First-principles data

At the PBE level, Y2ScInN4 in I-4m2 shows a heat of formation of -1.18 eV/atom. At the PBEsol level, Sn$_3$Te$_2$ in P2$_1$/m (remark: doubtful: it includes the strain energy of another functional's geometry) shows a heat of formation of -0.08 eV/atom. According to r²SCAN, Ni$_7$Pt in C2/m (remark: doubtful: it includes the strain energy of another functional's geometry) has a heat of formation of -0.03 eV/atom. According to r²SCAN+rVV10, Al$_2$B$_4$N$_3$P$_3$ in C2 (remark: doubtful: it includes the strain energy of another functional's geometry) has a heat of formation of -0.33 eV/atom.